Crystal, Space group, System, Method, Remark, Result
GaAl2, "I4/mmm, tetragonal", +0.8% uniaxial strain along [100], SCAN, "doubtful: the k-mesh, or the interpolation on it, may be too coarse", electronic density of states near the Fermi level (within about 0.2 eV) 0.335 states/eV per atom; average band velocity magnitude at E_F 13.74 10⁵ m/s
Nb3MoO6, "R3, rhombohedral", -, LDA, -, electronic density of states near the Fermi level (within about 0.2 eV) 0.668 states/eV per atom
HfTiN, "Cmmm, orthorhombic", -, vdW-DF-C09, -, electronic density of states near the Fermi level (within about 0.2 eV) 0.450 states/eV per atom
SrAl4, "I4/mmm, tetragonal", -, PBE, -, electronic density of states near the Fermi level (within about 0.2 eV) 0.247 states/eV per atom
ordered In0.5Al0.5As, "Amm2, orthorhombic", -, PBE, -, electronic density of states near the Fermi level (within about 0.2 eV) 0.515 states/eV per atom; average band velocity magnitude at E_F 6.385 10⁵ m/s
CaTiCd4Sb4, "P2/m, monoclinic", -1.2% uniaxial strain along [010], PBE, -, electronic density of states near the Fermi level (within about 0.2 eV) 0.371 states/eV per atom; spin polarisation in the vicinity of the Fermi level 79.38 %; highest spin moment of any atom 1.852 μ_B
cubic hafnium dihydride, -, -, PW91, "doubtful: the average over energy may be far from the value at the Fermi level itself, and can even change the other way", electronic density of states near the Fermi level (within about 0.2 eV) 0.415 states/eV per atom
NbHg, Pmma, -, PBE, -, electronic density of states near the Fermi level (within about 0.2 eV) 0.864 states/eV per atom; average band velocity magnitude at E_F 3.209 10⁵ m/s
PtRhAl4, "P4/mmm, tetragonal", "+4.5% uniaxial strain along [100], other dimensions held", PBEsol, -, electronic density of states near the Fermi level (within about 0.2 eV) 0.425 states/eV per atom; tension-positive uniaxial stress 9.774 GPa
TiMg, "R-3m, rhombohedral", -, LDA, doubtful, electronic density of states near the Fermi level (within about 0.2 eV) 0.694 states/eV per atom
ordered LuSe0.75S0.25, "Pm-3m, cubic", -, WC, doubtful, electronic density of states near the Fermi level (within about 0.2 eV) 0.427 states/eV per atom
Ag2Al3, "P-3m1, trigonal", "-4.5% uniaxial strain along [0001], other dimensions held", r2SCAN+D4, -, electronic density of states near the Fermi level (within about 0.2 eV) 0.249 states/eV per atom